Calculated properties

[r2SCAN+rVV10] GaEt3 adsorbed on aminated monoclinic HfO2(001), with 3.8 bridging NH2 and 3.8 bridging OH per nm², molecular adsorption, coverage 0.95 nm⁻² (remark: the surface is metastable, as it has a lower form): shortest bond from adsorbate Ga to surface O = 2.12 Å, largest Δr(Ga–C) upon adsorption = 0.047 Å